DFT results

formula & symmetry & system & theory & remark & result \\
\hline
Be & P63/mmc & slip by 1/3[-1-123] on (11-22) & r2SCAN & not checked against measurements & unstable stacking-fault energy, relaxed only along the normal 2129 mJ/m²; normalized displacement at the GSFE curve maximum, with atoms relaxed only normal to the fault plane 0.69; τ$_{max}$ (relaxed only along the normal) 28.20 GPa \\
titanium monosilicide(210) surface & Pnma, No. 62 & outer planes as cut: Si2/Si2/Ti2/Ti2 at depths of 0.0/1.6/1.8/2.3 Å, axes: 6.5 × 3.6 × 5.0 Å & r2SCAN+rVV10//rev-vdW-DF2 & not checked against measurements & surface energy σ (at mid-range chemical potentials) 2.4 J m-2 \\
gaseous CrF3 & - & name: chromium trifluoride & B2GP-PLYP-D3(BJ)//ωB97X-D3(BJ) & not checked against measurements & vertical ionisation energy (VIE) 11.54 eV; adiabatic IE 11.33 eV; E(neutral) − E(anion) with both at the neutral equilibrium geometry 1.38 eV; adiabatic EA 2.50 eV; anion vertical electron detachment energy (VEDE) 3.64 eV \\
Sb adsorbed on free-standing monolayer 1T-SnS$_{2}$ & - & - & r2SCAN+rVV10 & such values missed their lab check & (2+/+) level relative to the valence band maximum 0.28 eV; (2+/+) level's depth below the conduction band minimum 1.67 eV; (+2/+1) charge transition level relative to the vacuum level -6.83 eV \\
reaction of adsorbed AlCl with adsorbed H to give adsorbed Al and adsorbed HCl on the Al/Ni-terminated (110) surface of NiAl & - & - & harmonic transition-state theory on rev-vdW-DF2 & this method missed its lab check on barriers & log10 of the forward rate coefficient in s⁻¹ per surface site at 200 °C, for unit coverages of the reactants -10.1; log10 of the forward rate coefficient in s⁻¹ per surface site at 300 °C, for unit coverages of the reactants -6.0; log10 of the forward rate coefficient in s⁻¹ per surface site at 400 °C, for unit coverages of the reactants -3.1; 300 °C reverse rate constant per site at unit coverages, log10(k/s⁻¹) 12.0 \\
SiO2 on 4H-SiC(11-20) & - & added C atom (bonded to 1 O at 1.22 Å and 2 Si at 1.88 to 1.92 Å; 4.7 Å into the amorphous SiO2 from the interface) at interstitial C (charge 0; 4.7 Å into the amorphous SiO2 from the interface) in a stack & HSE06 & one small model of the interface & IAO partial charge on C in the ground state -0.22 e \\
a-InGaZnO$_{4}$ (low density, 4.75 g/cc) & - & O atom (bonded to 1 In and 2 Zn; 3.92 Å from the defect) at an O vacancy (charge 0; the missing O was bonded to 2 In and 1 Zn; nearest metals Zn at 1.6 Å, In at 1.9 Å, In at 2.5 Å, Ga at 3.0 Å and Ga at 3.5 Å) & LAK on r2SCAN geometries & such values missed their lab check; a learned potential made the glass & ¹⁷O quadrupole coupling constant (C_Q) 4.92 MHz \\
amorphous In-Ga-Zn-O (In:Ga:Zn = 5:1:3) & - & O atom (neighbours Zn at 1.96 Å (which has 3 O), In at 2.10 Å (6 O), Zn at 2.10 Å (5 O), In at 2.21 Å (5 O); 3.01 Å from the defect) at an O vacancy (charge +1; the missing O was bonded to 2 In and 2 Zn; nearest metals Zn at 1.7 Å, In at 2.1 Å, In at 2.2 Å, Zn at 2.9 Å and Zn at 3.4 Å) & r2SCAN & a learned potential made the glass; the structure isn't a minimum in HSE06; it may ionize in a larger cell; this form is never the stable one in HSE06 & s-projected atomic spin population (PAW sphere) 0.005 electrons; atomic p spin population (PAW sphere) 0.037 electrons \\
amorphous In-Ga-Zn oxide (In:Ga:Zn = 2:1:2) & - & Zn atom (bonded to 4 O; 2.49 Å from the defect) at interstitial H (charge +1; as a hydroxyl; nearest metals Zn at 2.5 Å, Zn at 2.5 Å, Zn at 2.5 Å, In at 2.6 Å and In at 2.7 Å) & HSE06 on r2SCAN geometries & such values missed their lab check; a learned potential made the glass; the structure isn't a minimum in HSE06 & ⁶⁷Zn quadrupolar coupling constant C_Q -11.4 MHz \\
isolated neutral Fe–Cd atom pair & - & state: lowest found, ratio: interaction energy / unscreened nuclear repulsion energy & scalar-relativistic r2SCAN & not checked against measurements & screening function χ at an internuclear separation of 0.3 Å 0.133; screening function χ at an internuclear separation of 0.35 Å 0.105; screening function χ at an internuclear separation of 0.4 Å 0.0833; screening function χ at an internuclear separation of 0.45 Å 0.0674; screening function χ at an internuclear separation of 0.5 Å 0.0551; screening function χ at an internuclear separation of 0.6 Å 0.0351 \\
Ta(CH$_{3}$O)$_{3}$* → Ta(CH$_{3}$O)$_{2}$* + CH$_{3}$O* on the N-terminated ε-TaN(10$\bar{1}$1) surface & - & - & optB88-vdW//rev-vdW-DF2 & this method puts whole depositions too far uphill & surface reaction energy ΔE, each adsorbate in its own cell -0.39 eV \\
chlorinated ($\bar{1}$11) facet of m-HfO$_{2}$ carrying 9.2 Cl per square nanometre & - & reaction Hf* + 4 Cl* + NH3(g) → Hf vacancy + HfCl4(NH3)(g) at a top Hf atom (originally bonded to 4 O and 3 Cl), 1.31 nm² supercell & RPBE//r2SCAN+rVV10 & not checked against measurements; includes the strain of a crowded layer; may include a rearrangement of the surface & overall energy of reaction per atom etched -3.08 eV \\